Q: What does r2SCAN give for MgNbPd2 in P4/mmm, No. 123?
A: The resistivity × MFP, worst axis is 15.2 ×10⁻¹⁶ Ω m².

Q: What does r2SCAN give for Ti4Ni15Al in P4/mmm, No. 123?
A: The resistivity × MFP, worst axis is 74.9 ×10⁻¹⁶ Ω m² and the spin polarization of the current is 11 %.

Q: What does r2SCAN+U give for Ag6CoF12 in P-1, No. 2?
A: The resistivity × MFP, worst axis is 170 ×10⁻¹⁶ Ω m² and the spin polarization of the current is 100 %.

Task: estimate the r2SCAN result for Zr6ON in P-31c, No. 163.
Answer: resistivity × MFP, worst axis 32.5 ×10⁻¹⁶ Ω m²